First-principles data

PKU-5 (Al4B6O15) was studied in r²SCAN (remark: without LO-TO splitting), where its highest Γ-point phonon frequency equals 1420 1/cm.
monoclinic copper titanate (CuTiO₃) (space group Cc) was studied in r2SCAN+U (remark: without LO-TO splitting), where its highest Γ-point phonon frequency equals 773 1/cm.
Within r²SCAN, triclinic Sc₂Si₄O₁₁ (space group P-1) (remark: without LO-TO splitting) is found to have a highest Γ-point phonon frequency of 1167 1/cm.
rhombohedral platinum diselenide (PtSe₂) (space group R-3m) was studied in HSE06+D3 (remark: without LO-TO splitting), where its highest Γ-point phonon frequency equals 243 1/cm.
Within r2SCANh, monoclinic BaTi(CN₂)F₄ (space group C2/m) (remark: without LO-TO splitting) is found to have a highest Γ-point phonon frequency of 2095 1/cm.
Within HSE, HfSn(BO3)2 (space group R-3) (remark: without LO-TO splitting) is found to have a highest Γ-point phonon frequency of 1264 1/cm.
Within r2SCAN+D4, orthorhombic Te₂SeO₇ (space group Pmn2₁) (remark: without LO-TO splitting) is found to have a highest Γ-point phonon frequency of 909 1/cm.
Within r2SCAN0, orthorhombic K₂HoF₅ (space group Pnma) (remark: without LO-TO splitting) is found to have a highest Γ-point phonon frequency of 468 1/cm.
Within r2SCAN+rVV10, monoclinic strontium aluminate (SrAl₂O₄) (space group C2) (remark: without LO-TO splitting) is found to have a highest Γ-point phonon frequency of 926 1/cm.
Bi2As2O5S (space group P-1) was studied in r2SCAN+D4 (remark: without LO-TO splitting), where its highest Γ-point phonon frequency equals 728 1/cm.
Experimentally, GeO2 (rutile, P42/mnm) has a highest zone-centre phonon of 870 cm⁻¹ (single crystal, B2g, Raman). monoclinic germania (GeO₂) (space group C2/m) was studied in B3LYP (remark: without LO-TO splitting), where its highest Γ-point phonon frequency equals 815 1/cm.
Within r2SCAN+U, CsCr3O8 (space group Pnma) (remark: without LO-TO splitting) is found to have a highest Γ-point phonon frequency of 1044 1/cm.
trigonal hafnium selenite (Hf(SeO₃)₂) (space group P-3) was studied in r2SCAN+rVV10 (remark: without LO-TO splitting), where its highest Γ-point phonon frequency equals 943 1/cm.
Within HSEsol, tetragonal BaHfN₂ (space group P4/nmm) (remark: without LO-TO splitting) is found to have a highest Γ-point phonon frequency of 736 1/cm.
Within r²SCAN, triclinic Y₂Zr₃O₉ (space group P-1) (remark: without LO-TO splitting) is found to have a highest Γ-point phonon frequency of 825 1/cm.
Within r²SCAN, triclinic Li₄Al₄Ti₂Nb₄WO₂₅ (space group P1) (remark: without LO-TO splitting) is found to have a highest Γ-point phonon frequency of 1033 1/cm.
Within r²SCAN, K2NaPO4 (space group Pnma) (remark: without LO-TO splitting) is found to have a highest Γ-point phonon frequency of 1086 1/cm.
tetragonal V₃SbO₁₀ (space group P4/n) was studied in r2SCAN+rVV10 (remark: without LO-TO splitting), where its highest Γ-point phonon frequency equals 968 1/cm.
Within r2SCAN+U, cubic KSrIrWO₆ (space group F-43m) (remark: without LO-TO splitting) is found to have a highest Γ-point phonon frequency of 870 1/cm.
CuAu-ordered GaAlAs₂ was studied in r2SCANh (remark: without LO-TO splitting), where its highest Γ-point phonon frequency equals 379 1/cm.
tetragonal Sr₂TiVO₆ (space group I4/mmm) was studied in r2SCAN+U (remark: without LO-TO splitting), where its highest Γ-point phonon frequency equals 830 1/cm.
Within r2SCANh, tetragonal LuO(NO₃) (space group I-4) (remark: without LO-TO splitting) is found to have a highest Γ-point phonon frequency of 1563 1/cm.
tetragonal sodium metaaluminate (NaAlO₂) (space group I-42d) was studied in r²SCAN (remark: without LO-TO splitting), where its highest Γ-point phonon frequency equals 811 1/cm.
Within r²SCAN, tetragonal TiTa₂O₄N₂ (space group P4₂/mnm) (remark: without LO-TO splitting) is found to have a highest Γ-point phonon frequency of 911 1/cm.